DFT results

- tetragonal RhLaP [I4_1md, #109], chlorine dopant on a phosphorus site (Cl(P)), substituted fraction x = 1/10: r²SCAN+SOC density of states within about 0.4 eV of the Fermi energy 0.511 states/eV per atom
- Ta3Sn [P4/mmm], neutral Sn-on-Ta antisite (site 2 of 2), 32-atom cell: hybrid DFT (HSE06) density of states within about 0.4 eV of the Fermi energy 0.480 states/eV per atom
- tetragonal Au3RhHf2 [P4mm, #99], neutral rhodium on the gold site (Rh(Au)) (next to 5 Au and 5 Hf), periodic cell with 24 atoms: DFT-PBEsol density of states within about 0.4 eV of the Fermi energy 0.385 states/eV per atom
- CoNi4Si10 [C2/m], Sb substituting for Si (site 1 of 5), 1 in 30: DFT (r2SCAN) density of states within about 0.4 eV of the Fermi energy 0.227 states/eV per atom
- WSi4C5 [R3m], Nb substituting for W, 1 in 4: r²SCAN+SOC density of states within about 0.4 eV of the Fermi energy 0.195 states/eV per atom
- trigonal In3Pd2 [P-3m1, #164], tin dopant on a palladium site (Sn(Pd)), substituted fraction x = 1/12: hybrid DFT (HSE06) (remark: doubtful) density of states within about 0.4 eV of the Fermi energy 0.204 states/eV per atom
- rhombohedral Al9Mg5 [R-3m, #166], zinc dopant on an aluminum site (Zn(Al)) (site 1 of 3), substituted fraction x = 1/36: optB86b-vdW density of states within about 0.4 eV of the Fermi energy 0.414 states/eV per atom
- Nb2CSe2 [P-3m1], neutral C interstitial, 35-atom cell: rVV10 density of states within about 0.4 eV of the Fermi energy 0.291 states/eV per atom
- Ag8Al3 [C2/m], neutral Al vacancy (next to 12 Ag), 33-atom cell: DFT-PBEsol density of states within about 0.4 eV of the Fermi energy 0.283 states/eV per atom
- trigonal AuPd3YB [P-31m, #162], neutral palladium on the yttrium site (Pd(Y)) (18-fold site), periodic cell with 36 atoms: DFT-PBEsol density of states within about 0.4 eV of the Fermi energy 0.341 states/eV per atom
- cubic IrNb3 [Pm-3n, #223], copper dopant on an iridium site (Cu(Ir)), substituted fraction x = 1/8: vdW-DF3-opt1 density of states within about 0.4 eV of the Fermi energy 0.843 states/eV per atom
- tetragonal NbBaAs [P4/nmm, #129], neutral arsenic on the niobium site (As(Nb)), periodic cell with 24 atoms: hybrid DFT (HSE06) density of states within about 0.4 eV of the Fermi energy 0.377 states/eV per atom